compound & case & functional & remark & k$_{B}$ T² d ln k$_{des}$/dT for the gaseous product at 400 °C [eV] & log10 A (s⁻¹) for desorption of the gaseous product at 400 °C & decadic logarithm of the rate constant for release of the gaseous product from the surface in s⁻¹ at 400 °C \\
\hline
amorphous SiO$_{2}$ film surface with an areal OH density of 4.1/nm² & reaction [C2H3O2]* + WF6 → F* + [C2H3O2]WF5 at a full inhibitor layer of acetic acid (bound by AcOH + OH* → C2H3O2* + H2O; 3.4 per nm²), 1.45 nm² slab cell, gas phase at 10 Pa & transition-state theory on r²SCAN+rVV10 & not checked against measurements; one patch of a glass that a learned potential made; the slab has a lower form; with estimated vibrations & 1.03 & 20.0 & 12.3 \\